Calculated properties

## single Mo adatom on the Cu(100) surface whose outermost layer is one-quarter Pb
r2SCAN+rVV10 results
remark: not checked against measurements; a lower route may have been missed; the adatom is metastable, as it's lower once it enters or rearranges the surface; it may sink or react before it hops; functionals disagree on its spin; the added element's arrangement is assumed
adatom migration barrier for hopping in the most favourable direction: 0.374 eV
activation energy for adatom exchange with a surface atom: 0.435 eV

## Cu on Ta(110)-supported pseudomorphic bilayer Mo (one adatom)
r2SCAN+rVV10 results
remark: not checked against measurements; the added element's arrangement is assumed
adatom migration barrier for hopping in the most favourable direction: 0.320 eV

## single Cu adatom on Re(1 ML, pseudomorphic)/Ru(0001)
PBEsol results
remark: not checked against measurements; the added element's arrangement is assumed
adatom migration barrier for hopping in the most favourable direction: 0.140 eV

## isolated iridium adatom on the (110) surface of molybdenum subjected to 1.5% tensile biaxial strain
PBEsol results
remark: not checked against measurements
adatom migration barrier for hopping in the most favourable direction: 0.794 eV

## single Cu adatom on the W(110) surface whose outermost layer is one-quarter Pt
RPBE results
remark: not checked against measurements; the added element's arrangement is assumed
adatom migration barrier for hopping in the most favourable direction: 0.350 eV
activation energy for adatom exchange with a surface atom: 0.437 eV